Computed values

the reaction cyclo[C(CH2CH3)CH2CH2CH2CH2]* → cyclo[C(CH2CH3)CH2CH2CH2CH]* + H* on Ru/Si-terminated CsCl-type RuSi(110) / RPBE//rev-vdW-DF2 (remark: not checked against measurements) / reaction energy for separately adsorbed reactants and products 0.03 eV
gas-phase oxidative addition RhCp(CO) + HI → RhHCpI(CO) / CCSD(T)//ωB97X-D3(BJ) (remark: the same calculation in ωB97M-V missed its lab check on transition metals' reaction enthalpies) / ΔrH(298 K) -221.2 kJ mol⁻¹
amorphous In-Zn oxide (In:Zn = 2:1), O atom (bonded to 4 In; 3.53 Å from the defect) at interstitial H (charge +1; as a hydroxyl; nearest metals Zn at 2.3 Å, In at 2.6 Å, In at 2.7 Å, In at 2.8 Å and In at 2.8 Å) / r2SCAN (remark: not checked against measurements; a learned potential made the glass; without the cell's charged background, about 0.2 eV higher per unit of positive charge; with the core hole its sign may differ) / initial-state contribution to the O 1s binding energy shift from the average over O atoms in the defect-free film 0.22 eV / initial-state oxygen 1s core-electron binding energy minus that of the same atom without the defect 0.10 eV
the gas-phase dissociative electron attachment e⁻ + Ni(MeCp) → Ni⁻ + MeCp / CCSD(T)//ωB97X-D3(BJ) (remark: not checked against measurements) / thermodynamic energy threshold E_thr at 0 K 1.99 eV
dissociative electron ionisation of an isolated C2H5I molecule into CH3CHI⁺, atomic hydrogen and 2 outgoing electrons, parent molecule: iodoethane / B2GP-PLYP-D3(BJ)//ωB97X-D3(BJ) (remark: this method's mean absolute error is over its lab check's limit) / thermodynamic energy threshold E_thr at 0 K 11.68 eV
gaseous ZnEt(OSiMe3), name: ethyl(trimethylsiloxo)zinc / binary-encounter-Bethe (BEB) theory on Hartree-Fock orbitals with an ωB97M-V threshold (remark: not checked against measurements) / total ionisation cross section σ_ion for 70 eV electrons 21.0 Å² / total ionisation cross section σ_ion for 100 eV electrons 20.7 Å² / total ionisation cross section σ_ion for 200 eV electrons 16.8 Å² / total ionisation cross section σ_ion for 500 eV electrons 10.2 Å² / total ionisation cross section σ_ion for 1000 eV electrons 6.29 Å²
tantalum nitride (TaN) (space group P-6m2), structure type WC, tensile axis ∥ [10-10], other σij = 0 / r2SCAN (remark: not checked against measurements) / engineering strain corresponding to the ideal tensile strength 20 %
MoO(OH)* → MoO2* + H* on Mo(110) / r2SCAN+rVV10//rev-vdW-DF2 (remark: this method puts whole depositions too far uphill) / reaction energy for separately adsorbed reactants and products -1.06 eV
amorphous In-Ga-Zn oxide (In:Ga:Zn = 5:1:6), O atom (bonded to 2 In and 1 Zn; 2.70 Å from the defect) at interstitial H (charge +1; as a hydroxyl; nearest metals In at 2.6 Å, In at 2.6 Å, In at 2.7 Å, In at 2.8 Å and Zn at 3.5 Å) / HSE06 on r2SCAN geometries (remark: such values missed their lab check; a learned potential made the glass; includes a lasting rearrangement of the glass) / ¹⁷O quadrupole coupling constant (C_Q) 5.36 MHz
ligand exchange [Zn(H2O)6]²⁺ + CH3S⁻ ⇄ [Zn(CH3S)(H2O)4]⁺ + 2 H2O in aqueous medium, ligand, in any protonation state: methanethiolate / PBE0-D3(BJ)/SMD//B3LYP-D4 with 12 explicit outer waters (remark: the same calculation in ωB97M-V/SMD missed its lab check; the method's mean absolute error on like measurements is 2.2 log units; a structure keeps a stray imaginary mode) / lg K for complex formation at 25 °C 9.2
Cu (space group Fm-3m), cleavage through a sheet of Ca on Cu sites in the (111) plane, 4.52 Ca per nm² or 1 per 4 primitive cells of the plane, neutral cell, cut between atomic planes 2.06 Å apart / PBEsol on rescaled r2SCAN geometries (remark: not checked against measurements) / energy per unit cross-sectional area to cleave into two relaxed surfaces 1.387 J m⁻²
low-cristobalite SiO2 (101) facet terminated by single silanols at 4.9/nm², O atom (in Cl3H2HfO2Y; bonded to 2 H and Y) of the adsorbed product of the step Y-O-H* + HfCl4 → Y-O-HfCl3* + HCl (earlier: YCp3 binds at O-H and loses Cp as CpH, then H2O replaces the grafted group's Cp with OH, releasing CpH (twice)), 0.61 nm⁻² coverage / r2SCAN ΔSCF on r2SCAN+rVV10 geometries (remark: its lab check passed, but had no case like this; one OH had gained or lost an atom beforehand, which the equation doesn't show; the product may have lower forms) / oxygen 1s ionisation energy referred to the adsorbate-free surface's vacuum level after calibration against a single measured line 539.86 eV / O 1s CLS relative to the substrate component 1.89 eV / O 1s BE shift from the substrate line (initial-state part only) 0.87 eV / final-state term of ΔEB(O 1s) relative to the substrate peak 1.02 eV
AlN(10-10), with one F on each top Al and one H on each top N, after adsorbing 2.2 HF per nm², simulation cell with a 0.93 nm² cross-section parallel to the surface / r2SCAN+rVV10 (remark: a rebuilt layer, which a real surface needn't reach) / vacuum-level shift ΔE_vac from the unmodified surface, with the slab-interior potential as reference -1.40 eV
Mo-site Ti in free-standing 2H-MoS2 single layer / HSE06 (remark: the spin is unsure; may be a broken-symmetry spin state; such sites, shapes and spins missed their lab check) / total spin magnetisation (q = 0) 0.0 Bohr magnetons
gallium oxide (Ga2O3) (space group C2/m), prototype: β-Ga2O3, cell: b < c < a, beta = 104°, compression ∥ [100], other σij = 0 / HSE06 on r2SCAN geometries (remark: on a coarse k-mesh that may miss the band edges) / Eg at the highest stress reached with r2SCAN 4.29 eV
W (110), bare, reaction Hf(OtBu)4 → C16H35HfO4* + H* (by C-H scission; Hf(OtBu)4 = tetrakis(tert-butoxo)hafnium), cell footprint 1.48 nm² / RPBE//r2SCAN+rVV10 (remark: r2SCAN+rVV10 missed its lab check on barriers) / surface reaction barrier starting from the adsorbed state 0.51 eV / apparent activation energy relative to the separated reactants 2.23 eV